DFT results

Crystal & Space group & Case & measured & Method & Calculated band gap [eV] \\
\hline
Hf2Zr2Te3Se3S2 & - & sheet & - & HSE06@PBE & 0.6 \\
ZnSnSi$_2$O$_6$(001) & C2/c, No. 15 & 5.1 Å thick & - & PBE0@PBE & 6.0 \\
CdZnTeSe & Pmm2 & - & - & PBE+D3 & 0.4 \\
WPI & P6$_3$mc, No. 186 & 2D sheet, 3-layer stack & - & r2SCAN+rVV10 & 0.0 \\
AlInAg$_2$Se$_4$(100) & I$\bar{4}$, No. 82 & 12.0 Å thick & - & HSE06@PBE & 1.3 \\
AlInO$_3$(10$\bar{1}$0) & P6$_3$/mmc, No. 194 & 8.5 Å thick & - & HSE06@PBE & 3.0 \\
WNbGe$_2$Si$_2$(010) & Amm2, No. 38 & 9.4 Å thick & - & DFT (PBEsol) & 0.0 \\
Al2AsBi & R3m & (11-20) surface, 8.6 Å film & - & DFT (PBEsol) & 0.7 \\
InSb$_2$Se$_4$Br & - & 2D sheet & - & hybrid DFT (HSE06) & 1.7 \\
AlYO$_3$(11$\bar{2}$0) & R$\bar{3}$c, No. 167 & 10.5 Å thick & - & PBE0@PBE & 6.5 \\
La3YO4I4 & I4mm & - & - & HSE03 & 4.4 \\
quartz-type GeO$_2$(0001) & - & 9.6 Å thick & bulk GeO2 (hexagonal, quartz type, P3121): band gap 6.6 eV & optB86b-vdW & 3.3 \\